{"formula": "InYSi₂O₇", "sg": "No. 5", "xc": "PBEsol", "calculated bandgap energy [eV]": 3.6}
{"formula": "matlockite-type BaFCl", "sg": "No. 129", "case": "+2.4% equibiaxial strain in (001), other strain components zero", "xc": "HSE06@PBE", "calculated direct band gap [eV]": 6.934}
{"formula": "WNb3S7Se", "sg": "P3m1", "case": "-0.5% biaxial strain in the (0001) plane", "xc": "PBE+D3(BJ)", "remark": "doubtful", "density of states within about 0.4 eV of the Fermi energy [states/eV per atom]": 0.531}
{"formula": "ordered HfS₁.₂₅Se₀.₂₅Te₀.₅", "sg": "No. 156", "case": "at 2 GPa", "xc": "r2SCAN+D3(BJ)", "V/N [Å³/atom]": 23}
{"formula": "NbTa₂P₃", "sg": "No. 189", "xc": "PET-OMat-S (machine-learned potential)", "remark": "without LO-TO splitting", "highest optical phonon frequency at Γ [1/cm]": 415}
{"formula": "Pd₃Fe", "sg": "No. 47", "xc": "LDA", "net magnetization [μ_B/atom]": 1.0, "measured": "Pd3Fe (phase not stated): saturation moment per atom = 1.09 μB (atomically ordered, extrapolated to 0 K and infinite field, magnetic induction)"}
{"formula": "In₂Mg₂O₅", "sg": "No. 194", "case": "ε_biax = +1% in the (112̄0) plane", "xc": "PET-MAD-S 1.6 (machine-learned potential)", "E_strained − E_unstrained [meV atom⁻¹]": 1.403, "direction-averaged in-plane stress σip (positive for tension) [GPa]": 1.749}
{"formula": "Al₂GaP₃", "sg": "No. 156", "xc": "PBEsol", "V/N [Å³/atom]": 20}
{"formula": "CoTiSr₂O₆", "sg": "No. 123", "xc": "PBEsol", "V/N [Å³/atom]": 11}
{"formula": "ScGaAl2O6", "sg": "R3", "case": "+1.5% uniaxial strain along [0001], other dimensions held", "xc": "PBEsol", "calculated direct band gap [eV]": 4.648}
{"formula": "TaW3C2N2", "sg": "Pmm2", "case": "+2% biaxial strain in the (001) plane, other dimensions held", "xc": "MACE-MPA-0 (machine-learned potential)", "E_strained − E_unstrained [meV atom⁻¹]": 19.42, "direction-averaged in-plane stress σip (positive for tension) [GPa]": 14.24}
{"formula": "AlYSc₂O₆", "sg": "No. 187", "xc": "r2SCAN", "remark": "doubtful", "direction-averaged hole mass mh (harmonic mean) [m_0]": 2.874}